Computed values

A15 Nb3Pt by PET-OMAD-S (machine-learned potential) → energy of formation -0.43 eV/atom
monoclinic PtPdNi2 (space group Cm), neutral palladium vacancy defect (Vac_Pd), vs. pure elements, 36 atoms/cell by r2SCAN → defect formation energy 1.51 eV
rhombohedral In4GaAl2As7 (space group R3m) by r2SCAN → lattice constant a 4.185 Å, lattice constant c 72.04 Å
Cs2Sb (space group Pnma), (010) surface, 9.5 Å film by N12 → theoretical band gap 0.00 eV
LaGaSe2 (space group Pmc21), (010) surface, 11.6 Å film by HSE06 → surface energy 0.76 J/m2
InGa6As7 (space group Imm2), Ge substituting for Ga (site 2 of 3), 1 in 12 by LDA → theoretical gap between filled and empty levels 0.000 eV
hexagonal Y3PtPd2In3(10-10) surface (space group P-62m), 6.6 Å thick film by r2SCAN (remark: doubtful) → density of states within about 0.2 eV of the Fermi level 0.727 states/eV per atom
La2O3 (space group R-3c), (0001) surface, 5.1 Å film by r2SCAN → electron affinity 0.70 eV; vs measured: La2O3 (P-3m1): electron affinity = 1.9 eV
monoclinic LaCO (space group C2/m), substitutional phosphorus on the carbon site (P_C), substitution level 1/8 by DD-RSH-CAM → theoretical widest gap near the Fermi level 1.945 eV, theoretical gap between filled and empty levels 1.797 eV, net spin moment of the cell 1 μB, largest spin moment on one atom 0.237 μB
Rb2RuCl4Br2 (space group I4/mmm), (100) surface, 3.6 Å film by r²SCAN+SOC → net moment 0.22 μB/atom
monoclinic Ba2AlSiP(010) surface (space group P2_1/m), 13.0 Å thick film by PBEsol → ionization energy 3.01 eV
WMo2Cr (space group P4/mmm), (110) surface, 4.3 Å film by PBEsol → density of states within about 0.2 eV of the Fermi level 1.076 states/eV per atom
tetragonal Ga3Al4P2As5 (space group I-4m2), substitutional silicon on the aluminum site (Si_Al) (next to 2 As and 2 P), substitution level 1/8 by HSE06 → theoretical widest gap near the Fermi level 1.595 eV, theoretical gap between filled and empty levels 0.000 eV
NbW3S4Te4 (space group Pm), Cl substituting for S (site 2 of 4), 1 in 8 by r²SCAN+D3(BJ) → lattice constant a 5.846 Å, lattice constant b 3.385 Å, lattice constant c 13.55 Å, mean distance from the doped site to its 3 nearest neighbours 2.542 Å, change in volume per atom 0.327 %
orthorhombic YIrZn (space group Cmcm), neutral yttrium-on-zinc antisite (Y_Zn), supercell size: 36 atoms by r2SCAN → density of states within about 0.4 eV of the Fermi level 0.454 states/eV per atom
tetragonal Au3Cu (space group I4/mmm) by LDA (remark: doubtful: it includes the strain energy of another functional's geometry) → energy of formation 0.02 eV/atom; vs measured: Au3Cu (phase not stated): formation enthalpy = -16.1 kJ/mol (298 K)
Pt9Zn2In (space group P4/mmm), neutral Zn vacancy, 24-atom cell by HISS → density of states within about 0.4 eV of the Fermi level 0.576 states/eV per atom
trigonal Zr3IrRhAuZn3 (space group P3), neutral zinc vacancy defect (Vac_Zn), vs. pure elements, 27 atoms/cell by r²SCAN+SOC (remark: doubtful: it includes the strain energy of another functional's geometry) → defect formation energy 1.74 eV
monoclinic Cu2ZnSiSe3Te (space group Cm) by HSE06 → theoretical widest gap near the Fermi level 1.354 eV, theoretical gap between filled and empty levels 1.354 eV
Mg2In7 (space group P-31m), (0001) surface, 14.4 Å film by HSE06 (remark: doubtful: it includes the strain energy of another functional's geometry) → surface energy 0.44 J/m2
monoclinic Zr2NiS4(010) surface (space group Cm), 3.6 Å thick film by r²SCAN+rVV10 → theoretical smallest direct gap 0.988 eV
ScPdIn2, (001)-oriented film, roughly 11 angstroms thick, using the ordered phase's crystallographic axes, outermost indium atoms replaced by magnesium by HSE06 → work function 3.44 eV
tetragonal palladium(II) selenide(101) surface (space group P4_2/mmc), 12.7 Å thick film by HSE06 → ionization energy 5.65 eV
monoclinic ordered Hf1.5Zr0.5CN (space group C2/m), neutral hafnium vacancy defect (Vac_Hf) (next to 3 C and 3 N), supercell size: 32 atoms by r²SCAN+D3(BJ) → density of states within about 0.4 eV of the Fermi level 0.170 states/eV per atom
monoclinic ordered KScTe0.5Se0.5S (space group Cm) by WC → hole mass (harmonic mean over directions) 0.338 m_e
Sc2HfRh9 (space group P4/mmm), Zr substituting for Sc, 1 in 8 by r2SCAN → density of states within about 0.4 eV of the Fermi level 0.856 states/eV per atom
ScPd5Ag2, (100)-oriented film, approximately 8 Å in thickness, {110}-oriented in the parent tetragonal frame, copper in place of the outermost silver by HSE06 → work function 4.55 eV
tetragonal Pd2CuAl(100) surface (space group I4/mmm), 6.0 Å thick film by MS0 → work function 4.60 eV
monoclinic Zr3Nb2CN4 (space group Cm), substitutional hafnium on the niobium site (Hf_Nb) (next to 3 C and 3 N), substitution level 1/6 by LDA (remark: doubtful: it includes the strain energy of another functional's geometry) → substitution energy -1.20 eV
rhombohedral Ni2Sn3(0001) surface (space group R-3c), 10.9 Å thick film by PBEsol → theoretical band gap 0.00 eV
triclinic Al6PAsSb4 (space group P1), substitutional tin on the aluminum site (Sn_Al) (site 6 of 6), substitution level 1/24 by PBEsol → theoretical widest gap near the Fermi level 0.595 eV, theoretical gap between filled and empty levels 0.000 eV
FeNi6 (space group R-3), (10-11) surface, 4.1 Å film by PBEsol → surface energy 2.82 J/m2